Calculated properties

Within DD-PBE0 on HSE06 geometries, a vacancy of O in hexagonal La2O3 [P-3m1] (charge -1, spin 1/2, on the O site with 6 La at a mean 2.73 Å, about C3v symmetry, nucleus: La with 7 O at 2.31 to 2.76 Å, 3.86 Å from the atom with the most spin, mean of 3 alike) (remark: hardly checked against measurements for such a metal; this charge is never the stable one; the defect's images may have set the spin's place; the orbital term is left out, and may be large; the isotropic part lacks core polarization) is found to have an isotropic ¹³⁹La hyperfine coupling a of 15.0 MHz and an axial ¹³⁹La hyperfine coupling b (A∥ = a + 2b) of -0.30 MHz.